DFT results

Crystal, Case, Theory, Remark, Result
polar orthorhombic (Pca21) Hf0.5Zr0.5O2 with La on 6.25% of the cation sites and Ta on 6.25% of the cation sites, "stress-free, one quasi-random Hf14Zr14La2Ta2O64 cell", r2SCAN+rVV10, -, mean Bader charge on La atoms 2.15 e; mean Bader charge on Hf atoms 2.73 e; mean Bader charge on Zr atoms 2.69 e; mean Bader charge on Ta atoms 3.03 e; mean Bader charge on O atoms -1.35 e
HfO2 (polar orthorhombic Pca2₁) doped with La on 6.25% of the cation sublattice and charge-balanced by vacancies on 1.56% of O sites, "(001) film, equibiaxial strain -3%, one SQS realization, cell contents Hf30La2O63", r2SCAN+rVV10, -, mean Bader charge on La atoms 2.13 e; mean Bader charge on Hf atoms 2.71 e; mean Bader charge on O atoms -1.36 e
polar orthorhombic (Pca21) HfO2 with La on 3.12% of the cation sites and F on 1.56% of the anion sites, "stress-free, one quasi-random Hf31LaO63F cell", r2SCAN+rVV10, -, mean Bader charge on La atoms 2.16 e; mean Bader charge on Hf atoms 2.73 e; mean Bader charge on O atoms -1.37 e; mean Bader charge on F atoms -0.81 e
tetragonal (P42/nmc) Hf0.5Zr0.5O2 co-doped with 6.25 at.% La and 6.25 at.% Ta (cation basis), "polar-phase (001) in-plane lattice, ε∥ = 0%, this phase in its lowest-energy epitaxial orientation, single quasirandom Hf14Zr14La2Ta2O64 supercell", r2SCAN+rVV10, "the tetragonal cell is distorted, and is tetragonal only on average", mean Bader charge on La atoms 2.16 e; mean Bader charge on Hf atoms 2.73 e; mean Bader charge on Zr atoms 2.69 e; mean Bader charge on Ta atoms 3.01 e; mean Bader charge on O atoms -1.35 e
"La-doped, O-deficient Pca2_1 HfO2 with La on 6.25% of cation sites and O vacancies on 1.56% (charge-compensating) plus 3.12% (uncompensated) of the O sites", "zero stress, one Hf30La2O61 special quasirandom structure (SQS)", r2SCAN+rVV10, -, mean Bader charge on La atoms 2.04 e; mean Bader charge on Hf atoms 2.65 e; mean Bader charge on O atoms -1.37 e
tetragonal (P42/nmc) ZrO2 co-doped with 12.5 at.% La and 12.5 at.% Ta (cation basis), "zero stress, one Zr24La4Ta4O64 special quasirandom structure (SQS)", r2SCAN+rVV10, -, mean Bader charge on La atoms 2.16 e; mean Bader charge on Zr atoms 2.69 e; mean Bader charge on Ta atoms 2.98 e; mean Bader charge on O atoms -1.33 e
"monoclinic (P21/c) ZrO2 with La on 12.5% of the cation sites, Ce on 6.25% of the cation sites and compensating vacancies on 3.12% of the O sites", "stress-free, one quasi-random Zr26La4Ce2O62 cell", r2SCAN+rVV10, -, mean Bader charge on La atoms 2.15 e; mean Bader charge on Zr atoms 2.67 e; mean Bader charge on Ce atoms 2.39 e; mean Bader charge on O atoms -1.34 e
baddeleyite-type ZrO2 (P21/c) containing compensating V_O on 3.12% of the O sublattice and 12.5% La (cation basis) that fills in turn neighboring cation planes whose normal is the polar phase's b axis, Zr28La4O62 cell at its equilibrium lattice parameters, r2SCAN+rVV10, -, mean Bader charge on La atoms 2.13 e; mean Bader charge on Zr atoms 2.67 e; mean Bader charge on O atoms -1.34 e